Calculations on LaCuF6 (R-3) with HSE06 hybrid DFT yield a computed band gap of 4.27 eV.
Calculations on C28H34N4O2 (#2) with r2SCAN+rVV10 shifted to the HSE06 gap yield a refractive index at 589 nm (at 38° from c) of 1.65, a refractive index at 589 nm (at 10° from a) of 1.84 and a refractive index at 589 nm (at 29° from b) of 2.36.
Calculations on Ra2NCl (R-3m) with r2SCAN+rVV10 yield a volume of 29.9 Å³ per atom.
Calculations on Ra2CdMoO6 (#225) with r2SCAN meta-GGA yield an energy of formation of -2.47 eV per atom.
Calculations on In3Ga3Sn8 (#71) with r2SCAN meta-GGA yield a permittivity at 633 nm (ε1) of -35 and a permittivity at 633 nm (ε2) of 27.
Calculations on K2YBiTe4 (#10) with r2SCAN+rVV10 yield an energy above hull of 4 meV/atom, a cohesive energy of 3.54 eV/atom, a density of 5.15 g/cm³ and a formation energy with spin-orbit coupling of -1.156 eV/atom.
With r2SCAN meta-GGA, we obtain for Ni2Pd2Pt5 (#12) a mean Bader basin volume (Ni) of 10.2 Å³, a mean Bader basin volume (Pd) of 14.2 Å³ and a mean Bader basin volume (Pt) of 16.1 Å³.
Calculations on TaFeSi (#11) with r2SCAN meta-GGA yield a states at the Fermi level per eV per atom of its element (Ta 5d) of 0.57, a states at the Fermi level per eV per atom of its element (Fe 3d) of 0.77 and a states at the Fermi level per eV per atom of its element (Si 3p) of 0.11.
Calculations on NaMn2Cl5 (#63) with r2SCAN+U+rVV10 yield a quadrupole coupling size (Mn) of 38.9 MHz and a highest NQR line (Mn) of 11.4 MHz.
Calculations on V3O5F (#2) with r2SCAN+U yield an energy above hull of 11 meV/atom and a density of 4.53 g/cm³.
Calculations on UPt2Ge2 (#129) with r2SCAN meta-GGA yield a states at the Fermi level per eV per atom of its element (U 6d) of 0.47, a states at the Fermi level per eV per atom of its element (U 5f) of 0.65, a states at the Fermi level per eV per atom of its element (Pt 5d) of 0.25, a states at the Fermi level per eV per atom of its element (Ge 4s) of 0.043 and a states at the Fermi level per eV per atom of its element (Ge 4p) of 0.23.
Calculations on Ag2BiZnF8 (#10) with r2SCAN meta-GGA yield an elastic constant (C44) of 11.7 GPa, an elastic constant (C55) of 21.4 GPa, an elastic constant (C66) of 27.8 GPa, an elastic constant (C15) of -6.5 GPa, an elastic constant (C25) of 0.7 GPa and an elastic constant (C35) of 0.9 GPa.
Calculations on AgAuTe2Se2 (#13) with r2SCAN+rVV10 yield a states at Fermi level with spin-orbit coupling of 0.05 per eV per atom.
With r2SCAN+rVV10, we obtain for Rb2CeTe3 (#12) a band centre from the valence band top (filled shells, Te 5s) of -9.32 eV, an electrons per atom (filled shells, Te 5p) of 4.7 and a band centre from the valence band top (filled shells, Te 5p) of -0.90 eV.
Calculations on CeScSi3 (#63) with r2SCAN meta-GGA yield a mean Bader basin volume (Ce) of 20.2 Å³, a mean Bader basin volume (Sc) of 12.2 Å³ and a mean Bader basin volume (Si) of 21.4 Å³.
With r2SCAN shifted to the HSE06 gap + spin-orbit coupling, we obtain for CaLaBiTe (#160) a refractive index at 589 nm (across c) of 3.29 and a refractive index at 589 nm (along c) of 3.39.